Simulation summary

crystal & case & functional & remark & electron barrier (interface that the polarization points away from) [eV] & electron barrier (interface that the polarization points toward) [eV] & hole barrier (interface that the polarization points away from) [eV] & hole barrier (interface that the polarization points toward) [eV] \\
\hline
a shorted capacitor of polar (Pca21) Hf0.5Zr0.5O2 (001) between Ti-ended TiN(111) electrodes & 8 cation planes thick, ordered alloy, rock-salt TiN strained to fit the film, abrupt single-domain model, polarization counted from cubic fluorite, with V in place of all the outermost cations and 1/2 O added for each outermost cation at its top interface, polarized away from the top interface & HSE06 band edges on the r2SCAN+rVV10 line-up & this method missed its lab check; some inner layers became distorted; sensitive to spin & 2.62 & 0.98 & 3.15 & 4.79 \\